DFT results

Task: estimate the r²SCAN+rVV10 result for substitutional scandium on the tungsten site (Sc_W) (next to 1 S) in W₃NbS₄Te₄ (Pm) (1 in 6).
Answer: density of states within about 0.4 eV of the Fermi level 0.484 states/eV per atom

Q: What does DFT-PBEsol give for W₄Zn₃MgO₁₆ (C2)?
A: The mean electron effective mass is 1.56 m_e.

Task: estimate the r²SCAN+D3(BJ) result for InSb₃S₂Te₄ (P1) (remark: doubtful).
Answer: hole mass (harmonic mean over directions) 0.292 m_e

Task: estimate the optB88-vdW result for substitutional antimony on the silicon site (Sb_Si) in Ta₄SiSe₈ (F-43m) (1 in 4).
Answer: density of states within about 0.4 eV of the Fermi level 0.553 states/eV per atom

Q: What does DFT-HSE06 give for a (11-20)-oriented GaZnTi surface (P-6m2) (8.4 Å film)?
A: The density of states within about 0.2 eV of the Fermi level is 0.455 states/eV per atom.

Task: estimate the r²SCAN+rVV10 result for a (100)-oriented anti-B-sesquioxide-type magnesium nitride surface (15.3 Å film).
Answer: electron affinity 3.30 eV

Q: What does AM05 give for D019 SnTi₃?
A: The density of states within about 0.4 eV of the Fermi level is 1.204 states/eV per atom.

Task: estimate the DFT-r2SCAN result for a (110)-oriented SnCoIrSc surface (F-43m) (8.9 Å film).
Answer: surface energy 1.59 J/m2